First-principles data

Compound  Space group  System  Functional  Result
La5Te5S2  C2/m  -  r²SCAN+rVV10  calculated energy gap 0.00 eV
LaTi2N2  Immm  (103) slab  r²SCAN  workfunction 2.84 eV